First-principles data

| Formula | Space group | Functional | Result |
|---|---|---|---|
| Sr2La5O3N4 | I4/mmm, #139 | r2SCAN+rVV10 | compression modulus 123 GPa |
| Sc5Hg2B8 | R-3m, #166 | r²SCAN | volume 12 Å³/atom |